Computed values

Formula & Space group & System & Theory & Remark & Result \\
\hline
a free-standing (001) film of 6 cation layers cut from tetragonal (P42/nmc) HfO2 & - & indexed on a 3.6 × 3.6 × 5.2 Å cell, with 1 × (O added as a peroxide) on each face per 25 Å² cell & HSE06 on r²SCAN+rVV10 geometries & not checked against measurements; the bare film is only metastable; it may have no barrier to the lower form; only metastable & surface peroxide formation energy E$_f$ per extra O atom (bare slab reference, O$_2$ reservoir, negative if favorable) 0.290 eV; ionization potential change ΔI compared with the bare slab (bulk valence band top to vacuum level, both faces averaged) -0.04 eV \\
orthorhombic Ni$_2$Si & Pnma & Mg replacing Ni, most favorable crystallographically distinct site & DFT (r2SCAN) & - & Mg Bader charge 1.62 e; Mg magnetic moment 0 μ_B; Ω$_{rel}$ 7.3 Å^3; nearest Mg–Ni separation 2.50 Å; nearest Mg–Si separation 2.54 Å \\
beta-Ga$_2$O$_3$ & C2/m & In–Fe complex (In$_{Ga}$–Fe$_{Ga}$), charge 0, spin 5/2, on the Ga site with 6 O at a mean 2.00 Å and the Ga site with 6 O at a mean 2.00 Å, about C1 symmetry, nucleus: O with 2 Ga at 1.84 Å and 1 Fe at 1.97 Å, 1.97 Å from the atom with the most spin & hybrid DFT (HSE06) & - & ¹⁷O hyperfine coupling (A$_{xx}$ + A$_{yy}$ + A$_{zz}$)/3 -15.8 MHz; ¹⁷O dipolar hyperfine coupling T (A∥ = a$_{iso}$ + 2T) -1.93 MHz; ¹⁷O nuclear quadrupole coupling e²Qq/h 6.01 MHz; electric field gradient asymmetry parameter 0.14; site spin magnetisation (Voronoi-cell integration) 0.104 electrons; PAW-sphere s spin population of the atom 0.009 electrons \\
Mg-doped wurtzite BeO with Mg on 16.7% of cation sites & - & zero stress, single Be$_{40}$Mg$_8$O$_{48}$ SQS, lowest-energy unconstrained switching path found, 48 f.u. reversed & r²SCAN+rVV10 & - & V‡ per cation site 15.42 Å^3; c/a at the transition state 1.633; computed E$_{gap}$ (at the transition state) 6.5 eV \\
BN & F-43m & Cl on N's site, neutral, 1e20 defects/cm³ & r²SCAN + T-matrix and Boltzmann transport & this method missed its lab check & average rate of phonon scattering by defects at 3 THz 0.26 ns⁻¹; average rate of phonon scattering by defects at 4 THz 0.88 ns⁻¹; average rate of phonon scattering by defects at 6 THz 5.6 ns⁻¹; average rate of phonon scattering by defects at 8 THz 27 ns⁻¹; average rate of phonon scattering by defects at 12 THz 330 ns⁻¹; average rate of phonon scattering by defects at 16 THz 200 ns⁻¹ \\
reaction Ni(CH2CHCH2)(Cp)* → Ni(CH2CHCH)(Cp)* + H* on Ni/Si-terminated NiSi(111) precovered with 4.3 I per nm² & - & lateral cell area: 1.16 nm² & r²SCAN+rVV10//rev-vdW-DF2 & the same calculation in rev-vdW-DF2 missed its lab check on clean surfaces' barriers; the layer rearranges into a higher form than its reference, and a lower one may exist; any barrier to entering the layer is left out & E$_a$,app (from the gas-phase reactant) 0.12 eV \\
a-InGaZnO (In:Ga:Zn = 4:1:1) & - & metal with a share of the trapped electrons at an O vacancy (charge 0) & LAK ΔSCF on r²SCAN geometries & not checked against measurements; a learned potential made the glass; some sites aren't minima in HSE06 & mean Ga 2p core-level binding-energy shift over 8 Ga sites (relative to the Ga mean in the defect-free film) -0.44 eV; min. ΔBE(Ga 2p) (8 Ga sites, vs. mean Ga BE of the defect-free film) -0.91 eV; Ga 2p BE shift vs. the defect-free film's Ga mean (highest of 8 sites occupied by Ga) -0.15 eV; 1σ spread of the Ga 2p core-level binding-energy shift over 8 sites where that atom is Ga 0.24 eV \\
H(Me-amd)(ads) → Me-amd(ads) + H(ads) on CoSi$_2$(110) with mixed Co/Si termination & - & HMe-amd: N,N'-dimethylacetamidine, Me-amd: N,N'-dimethylacetamidinate & optB88-vdW//rev-vdW-DF2 & not checked against measurements & ΔE$_{rxn}$ (species adsorbed separately) -0.19 eV \\